When CO* → C* + O* on Ir(111) is calculated with harmonic transition-state theory on RPBE//rev-vdW-DF2, the lg(k_fwd/s⁻¹) at 200 °C is -24.5, the lg(k_fwd/s⁻¹) at 300 °C is -18.1, the lg(k_fwd/s⁻¹) at 400 °C is -13.6, the log10 of the backward rate constant in site⁻¹ s⁻¹ at 300 °C and unit coverages is -2.6 and the log10 of the reactive sticking coefficient at 300 °C is -18.8.
We ran transition-state theory on optB88-vdW//r²SCAN+rVV10 on the reaction O-H* + RuCp2 → O-Ru(C5H5)* + CpH (RuCp2 = bis(cyclopentadienyl)ruthenium) at a full inhibitor layer of (dimethylamino)trimethylsilane (bound by SiMe3(NMe2) + H* → SiC3H9* + C2H7N; 0.7 per nm²) on methylated amorphous SiO₂ with 2.8 × 10¹⁴ Si-CH₃/cm² and 1.4 × 10¹⁴ OH/cm² (SiOCH model) (A = 1.45 nm², P = 10 Pa) (remark: not checked against measurements; one patch of a glass that a learned potential made; the slab may have a lower form; with estimated vibrations) and found that its log10(r_net / s⁻¹) per site at 150 °C, competing reactions neglected is -21.3, its log10(r_net / s⁻¹) per site at 250 °C, competing reactions neglected is -16.4 and its log10(r_net / s⁻¹) per site at 350 °C, competing reactions neglected is -13.1.
We ran r²SCAN+rVV10 on the initially bare monoclinic HfO₂ (-111) surface at a HCl coverage of 1.5 nm⁻² (1.31 nm² surface cell) and found that its E_VBM − E_vac of the slab is -6.93 eV and its absolute conduction band edge energy of the slab (vacuum scale) is -2.45 eV.
When a free-standing (100) nanofilm (thickness 0.63 nm) of cubic molybdenum (space group Im-3m) (4 layers of atoms, upper face decorated with ordered hydrogen adatoms at an areal density of 10.1 nm⁻²) is calculated with PBEsol on rescaled r²SCAN geometries, the electronic density of states D(EF) per atom of the conducting material is 1.10 states/(eV atom).
We ran HSE06-D3(BJ)//r²SCAN+rVV10 on the reaction HexSH → C6H13S* + H* (by S-H scission, opening one of the surface's Si-N bonds; HexSH = hexanethiol) on a-Si₃N₄ with 4.3 NH₂/nm² and 4.3 NH/nm² (1.16 nm² supercell) (remark: not checked against measurements; its edge-sharing tetrahedra may be unusually reactive; one patch of a glass that a learned potential made; the slab has a lower form) and found that its reaction energy from the separated reactants to the adsorbed products is -1.00 eV.
We ran r²SCAN+rVV10 on Zn-doped wurtzite BeO with Zn on 41.7% of cation sites (unstressed single-domain crystal, disorder represented by a single Be₂₈Zn₂₀O₄₈ quasirandom cell) and found that its clamped-ion piezoelectric constant e33 is -0.61 C/m2, its internal-strain term of e33 is 1.47 C/m2 and its clamped-ion elastic constant C33 is 424 GPa.
We ran r²SCAN on an O atom (bonded to 2 In and 1 Ga; 3.07 Å from the defect) at interstitial H (charge -1; as H on metal; nearest metals In at 1.7 Å, Zn at 2.5 Å, Ga at 2.7 Å, Ga at 2.7 Å and Ga at 3.6 Å) in amorphous InGaZnO4 (cooled at 3 K/ps) (remark: not checked against measurements; a learned potential made the glass; usually not the lowest form at this charge; includes a lasting rearrangement of the glass; without the cell's charged background, about 0.2 eV higher per unit of positive charge; with the core hole its sign may differ) and found that its initial-state O 1s binding energy relative to the average for oxygen in the defect-free film is -0.15 eV and its initial-state chemical shift of the O 1s XPS binding energy from the same atom's defect-free value is -0.20 eV.
When cubic titanium(III) nitride(110) (space group Fm-3m) (16.5 Å thick slab, relaxed (1×1) surface cell, cleaved between planes 1.50 Å apart, both surfaces terminated by Ti and N, Ti atom 0.14 Å below the topmost atom) is calculated with r²SCAN (remark: r2SCAN probably overstates the clean faces' magnetism), the outward displacement from the ideal bulk position is -0.18 Å, the in-plane shift Δr∥ from the bulk lattice site is 0.00 Å, the Bader charge is 1.61 e and the minimum Ti-N distance is 1.98 Å.
When the gas-phase abstraction IrCl3 + H → IrCl2 + HCl is calculated with ωB97M-V//ωB97X-D3(BJ), the Eckart tunnelling correction κ for the highest-energy TS at 100 °C is 1, the Eckart tunnelling correction κ for the highest-energy TS at 200 °C is 1, the Eckart tunnelling correction κ for the highest-energy TS at 300 °C is 1 and the Eckart tunnelling correction κ for the highest-energy TS at 400 °C is 1.
When a Si atom (bonded to 2 H and 2 I, and to O of the surface) of intact adsorbed SiH2I2 on (2×2)-O/Ru(0001) (0.25 ML, hcp hollow) (coverage = 0.99/nm2) is calculated with RPBE ΔSCF on r²SCAN+rVV10 geometries (remark: its lab check passed, but had no case like this; at best metastable, as a reacted form is lower), the BE(Si 2p3/2) relative to the Fermi edge with single-line experimental calibration is 100.54 eV.
We ran r²SCAN on Si at the fcc Cu Σ5 (310)[001] symmetric tilt GB (1 solute atom per 0.81 nm²) (remark: only its sign was checked against measurements) and found that its change in ideal work of separation per segregant atom, Rice-Wang thermodynamic model, segregant remaining at its as-fractured site (negative if embrittling) is -0.01 eV and its Δ(2γ_int), solute left at its as-cleaved site is 0.00 J m⁻².
When a free-standing (01-12) film of 8 cation layers cut from α (corundum, R-3c) Ga2O3 (indexed on a 5.0 × 5.0 × 13.4 Å cell, with 1 H2O taken up on each face per 27 Å² cell) is calculated with r²SCAN+rVV10 (remark: not checked against measurements), the cation-plane spacing d(1–2), numbered from the outermost plane, mean of top and bottom is 1.528 Å, the cation-plane spacing d(2–3), numbered from the outermost plane, mean of top and bottom is 2.119 Å, the cation-plane spacing d(3–4), numbered from the outermost plane, mean of top and bottom is 1.525 Å and the cation-plane spacing d(4–5), numbered from the outermost plane, mean of top and bottom is 2.101 Å.
We ran vdW-DF2 on TMSDMA on the clean Ni(111) surface (intact molecule, surface coverage 1.20 nm^-2) (remark: the same calculation in r2SCAN+rVV10 missed its lab check) and found that its adsorption energy, defined as E(adsorbate/surface) − E(surface) − E(free adsorbate) is -0.64 eV.
We ran HSE06 ΔSCF on r²SCAN+rVV10 geometries on a Si atom (in SiH2; bonded to 2 H, and to 2 O and Zr of the surface) of reacted SiH2I2 (split into SiH2 (on O and Zr), I (on Zr) and I (with no bond to the surface)) on hydroxylated monoclinic ZrO₂(-111) surface (4.5 bridging OH/nm²) (coverage = 0.75/nm2) (remark: not checked against measurements; other products may be lower) and found that its Si 2p3/2 binding energy shift with respect to Si bound to 2 H and 2 I atoms in gaseous SiH₂I₂ is -1.48 eV.
We ran r²SCAN on a Zn atom (bonded to 4 O at 1.95 to 2.05 Å) in a-InGaZnO (In:Ga:Zn = 4:1:1) (defect-free quenched configuration #3) (remark: such values missed their lab check; a learned potential made the glass) and found that its ⁶⁷Zn C_Q is 9.8 MHz and its EFG tensor asymmetry is 0.72.
When a 2-atom Au cluster on bare θ-TaN(0001), ending in Ta (unreacted with the surface) is calculated with GGA-PBEsol (remark: the same calculation in r2SCAN+rVV10 missed its lab check; the heaped form may be barely stable, or a saddle), the energy of the heaped or upright form less the flat-lying form is 2.52 eV.
When orthorhombic Y₂AlGe₃ (space group Pnma) (relaxed using the r2SCAN functional, b the shortest axis and c the longest) is calculated with LAK + Boltzmann transport with a constant relaxation time (remark: the same calculation in r2SCAN missed its lab check on Hall coefficients for a constant mean free path; a component's sign depends on the scattering that is assumed; so anisotropic that a polycrystal's value can lie far from the mean), the ordinary Hall effect (OHE) coefficient in a weak a-axis magnetic field at 295 K (negative for electrons) is -5.56 ×10⁻¹⁰ m³/C, the ordinary Hall coefficient R0 at 295 K in a weak field parallel to b (negative for electron-like carriers) is -0.687 ×10⁻¹⁰ m³/C, the low-field ordinary RH (295 K, H ∥ c) is 5.37 ×10⁻¹⁰ m³/C and the directional mean of the ordinary Hall coefficient for ωcτ ≪ 1 at 295 K (RH < 0 for electrons) is -0.293 ×10⁻¹⁰ m³/C.
When gaseous SnMeBr2 (name: dibromo(methyl)tin) is calculated with binary-encounter-Bethe (BEB) theory on Hartree-Fock orbitals with an ωB97M-V threshold (remark: not checked against measurements), the maximum total electron-impact ionization cross section is 14.7 Å² and the electron impact energy at maximum σ_ion is 61 eV.
When the gas-phase reaction WF3 → WF2 + F is calculated with r²SCAN-D4//PBE0-D3(BJ) (remark: the program warned about an electronic state; spin-orbit coupling is treated only roughly; a ground state's spin is unsure), the ΔH_rxn at 298 K is 574.6 kJ/mol.
When the reaction GeH4(g) → GeH3* + H* (dissociative adsorption) at two neighbouring rebonded atoms at a step's foot (bare Si and bare Si) on rebonded SB steps on clean Si(001)-(2×1) (4.73 nm² surface cell) is calculated with transition-state theory on r²SCAN+rVV10 (remark: this method missed its lab check on barriers; the steps were kept buckled, though a level form with spins is lower in some methods), the common logarithm of the barrier-crossing frequency per free site, in s⁻¹, from the gas at 1 Torr and 600 °C is 4.3, the common logarithm of the barrier-crossing frequency per free site, in s⁻¹, from the gas at 1 Torr and 800 °C is 4.1 and the common logarithm of the barrier-crossing frequency per free site, in s⁻¹, from the gas at 1 Torr and 1000 °C is 3.9.
When In substituting for W in free-standing monolayer 2H-WS₂ is calculated with r²SCAN+rVV10 (remark: such values missed their lab check), the (-1/-2) charge transition level above the VBM is 2.12 eV, the (-1/-2) charge transition level below the CBM is -0.15 eV and the Fermi-level position of the -1/-2 charge-state transition, with the vacuum level as zero is -3.83 eV.
When Si-terminated hexagonal MoSi₂(10-11) with an adsorbed layer of N(CH₃)₂ (surface cell area 1.07 nm²) is calculated with rev-vdW-DF2 (remark: not checked against measurements), the average formation energy per adsorbate at a coverage of 0.9 nm⁻², relative to gas-phase CH₄, NH₃ and H₂ is 0.80 eV, the average formation energy per adsorbate at a coverage of 1.9 nm⁻², relative to gas-phase CH₄, NH₃ and H₂ is 0.90 eV and the average formation energy per adsorbate at a coverage of 2.8 nm⁻², relative to gas-phase CH₄, NH₃ and H₂ is 1.00 eV.
We ran ωB97X-D3(BJ) on the formation of Rh(CO)₄ and H₂ from RhH(CO)₄ and a free H atom via gas-phase abstraction and found that its molar reaction entropy ΔrS at T = 298 K and p = 1 bar is 21.9 J/(mol K) and its ZPE contribution to the enthalpy of reaction is 2.3 kJ/mol.
We ran PBE0-D3(BJ)//ωB97X-D3(BJ) on the gas-phase dissociation WCl5 → WCl4 + Cl (remark: not checked against measurements) and found that its dissociation energy at 0 K is 2.78 eV.
When the Si(GeH₃)₂(OH)-H + H₂O₂ reaction (aqueous Si-H oxidation, cluster model of SiGe) (extra explicit H2O: 3, etchant: 1 mol/L, path: alternative to lowest found, mechanism: multistep oxidation) is calculated with ωB97M-V/SMD//B3LYP-D4 (remark: this method missed its lab check; probably too high, as this functional overestimates saddles with a long O-O bond), the Gibbs free energy barrier at 25 °C (largest rise from the reactants or any preceding minimum) is 133.0 kJ/mol.
We ran optB88-vdW//rev-vdW-DF2 on the reaction SiHN(C(CH3)(NCH(CH3)2))(CH(CH3)2)* → iPr-amd* + SiH* on Si-terminated CoSi2(111) (iPr-amd: N,N'-diisopropylacetamidinate) (remark: the same calculation in rev-vdW-DF2 missed its lab check) and found that its energy barrier for the surface reaction from the adsorbed initial state is 1.10 eV.
We ran CCSD(T)//ωB97X-D3(BJ) on the gas-phase electron-impact dissociative ionization W(OH) + e⁻ → W⁺ + OH + 2e⁻ (remark: not checked against measurements; a ground state's spin is unsure) and found that its thermochemical threshold at 0 K is 12.12 eV.
We ran r²SCAN+rVV10 on antipolar orthorhombic (Pbca) HfO₂ co-doped with 6.25 cat.% Sc and 6.25 cat.% Ta (no applied stress, one SQS realization with cell contents Hf₂₈Sc₂Ta₂O₆₄) (remark: not checked against measurements) and found that its shortest edge length of the pseudo-cubic unit cell is 4.979 Å, its intermediate pseudocubic lattice parameter is 5.039 Å and its largest pseudocubic lattice parameter is 5.209 Å.
When gaseous BF2I⁺ (doublet, cation of: difluoroiodoborane) is calculated with ωB97X-D3(BJ), the mode 1 harmonic frequency (6 modes sorted low to high) is 196 cm^-1, the mode 2 harmonic frequency (6 modes sorted low to high) is 260 cm^-1, the mode 3 harmonic frequency (6 modes sorted low to high) is 501 cm^-1, the mode 4 harmonic frequency (6 modes sorted low to high) is 553 cm^-1, the mode 5 harmonic frequency (6 modes sorted low to high) is 1157 cm^-1 and the mode 6 harmonic frequency (6 modes sorted low to high) is 1638 cm^-1.
We ran LAK on r²SCAN geometries on an In atom (bonded to 6 O; 2.88 Å from the defect) at interstitial H (charge -1; as a hydroxyl; nearest metals Zn at 2.3 Å, Zn at 2.5 Å, In at 2.6 Å, In at 2.6 Å and In at 2.9 Å) in a-InGaZnO (In:Ga:Zn = 3:1:2) (remark: such values missed their lab check, which had only other elements; a learned potential made the glass; it may ionize in a larger cell; metals trap two of the electrons, and in HSE06 such forms are almost never as stable as charge +1; the sign means little, as η is near 1) and found that its ¹¹⁵In C_Q is -282 MHz.
We ran r²SCAN on substitutional W in fcc elemental rhodium (remark: the same calculation in PBEsol missed its lab check) and found that its relaxation volume is 1.9 Å3, its strain derivative of the formation energy under tensile biaxial strain in the (111) plane is -49 meV/% and its strain coefficient of the formation energy for uniaxial stress along [100], tension positive is -13 meV/%.
We ran RPBE on interstitial N at the coincidence interface of tetragonal MoSi2(110) with Ru(0001) (solute coverage 1 atom per 1.24 nm², 7:19 coincidence cell, 4.2° rotation, Ru strained 1.6% and 1.3%) (remark: not checked against measurements; an idealized interface, with no sites tried inside the Ru) and found that its E_seg,min (bulk interstitial reference in MoSi₂, negative = bound) is -2.20 eV.